When the Mn_Ga defect in wurtzite GaN [No. 186] (charge -1, spin 5/2, about C3v symmetry, nucleus: Ga with 4 N at 1.91 to 1.96 Å, 3.18 Å from the atom with the most spin, mean of 3 alike) is calculated with DFT-HSE06, the ⁶⁹Ga nuclear quadrupole coupling eQV_zz/h is -10.6 MHz, the η is 0.01, the spin-up minus spin-down electron count in the atom's Voronoi cell is 0.007 electrons, the PAW-sphere s spin population of the atom is 0.002 electrons, the p-projected spin magnetization within the atom's PAW sphere is 0.002 electrons and the integrated d spin density inside the atomic PAW sphere is 0.002 electrons.